Simulation summary

PBE gives alpha-tungsten trioxide [#129] (strained +1.5% in shear between [001] and [110]) (remark: doubtful) a minimum distance from W to its nearest neighbors of 1.769 Å.
PBE gives ordered W0.875Mo0.125 [#12] a minimum distance from W to its nearest neighbors of 2.752 Å and a first-shell W bond distance (max.) of 2.756 Å.
PBE gives monoclinic zinc tungstate a minimum distance from W to its nearest neighbors of 1.813 Å and a first-shell W bond distance (max.) of 2.152 Å.
LDA gives WMo7 [P2/m] a minimum distance from W to its nearest neighbors of 2.700 Å and a first-shell W bond distance (max.) of 2.707 Å.
PBEsol gives HfWO5 [#6] a minimum distance from W to its nearest neighbors of 1.792 Å and a first-shell W bond distance (max.) of 2.073 Å.
PBEsol gives W2Mo2Ge3Si5 [#6] a minimum distance from W to its nearest neighbors of 2.595 Å and a first-shell W bond distance (max.) of 2.716 Å.
r2SCAN gives ordered W0.5Mo0.5Pt [#6] a minimum distance from W to its nearest neighbors of 2.714 Å and a first-shell W bond distance (max.) of 2.933 Å.
r2SCAN+D3(BJ) gives W3MoS2Te6 [#6] a minimum distance from W to its nearest neighbors of 2.390 Å.
PBEsol gives wolframite-type MgWO4 [P2/c] a minimum distance from W to its nearest neighbors of 1.804 Å and a first-shell W bond distance (max.) of 2.122 Å.
PBE gives Ta3W2Ru5 [P2/m] a minimum distance from W to its nearest neighbors of 2.627 Å and a first-shell W bond distance (max.) of 2.999 Å.
PBEsol predicts that ordered W0.75Mo0.25Si2 [#12] has a minimum distance from W to its nearest neighbors of 2.609 Å and a first-shell W bond distance (max.) of 2.622 Å.
r2SCAN+D3(BJ) gives ordered WS0.5Se1.5 [#12] a minimum distance from W to its nearest neighbors of 2.405 Å and a first-shell W bond distance (max.) of 2.535 Å.